Calculated properties

We ran MS2 on BeZnS2 (space group R3m, No. 160) (ε_biax = -0.8% in the (0001) plane) and found that its volume per atom is 16.6 Å^3/atom. When ordered Mg0.5Zn1.5Cu (space group Cmmm, No. 65) is calculated with HSEsol, the volume per atom is 14.8 Å^3/atom. When K2Li2HfSe4 (space group C2/m) is calculated with r2SCAN, the volume per atom is 24.2 Å^3/atom. We ran PBEsol on ScLa2Y (space group P4/mmm) and found that its average DOS within approximately ±0.2 eV of the Fermi level is 1.442 states/eV per atom and its avg. Fermi velocity vF is 2.849 10⁵ m/s. When KVOBr3Cl (space group P1, No. 1) is calculated with HSE06, the calculated smallest valence-to-conduction band gap at the same k-point is 2.052 eV. We ran PET-MAD-S 1.6 (machine-learned potential) on gamma′-TaCo3 (+1.5% (001) biaxial strain, out-of-plane dimension fixed) (remark: without LO-TO splitting) and found that its highest-frequency Γ mode without LO–TO splitting is 244 cm^-1. We ran HSE06 on AgHg2AlTe4 (space group I-42m, No. 121) (external pressure of 3 GPa) and found that its relative volume change is -5.869 %. When Na2MnSnCl6 (space group R3, No. 146) is calculated with r2SCAN, the net magnetization is 0.50 Bohr magnetons per atom.